Calculated properties

Task: estimate the hybrid DFT (HSE06) result for magnesium at the gallium position adjacent to cadmium at the gallium position in 3C-GaP (charge -1, spin 1/2, about Cs symmetry, nucleus: P with 3 Ga at 2.33 to 2.35 Å and 1 Cd at 2.52 Å, 3.92 Å from the atom with the most spin) (remark: the isotropic part lacks core polarization).
Answer: ³¹P principal hyperfine coupling constant (smallest in magnitude) 17.2 MHz, median-magnitude eigenvalue of A(³¹P) 18.7 MHz and ³¹P A-tensor principal component of greatest magnitude 186 MHz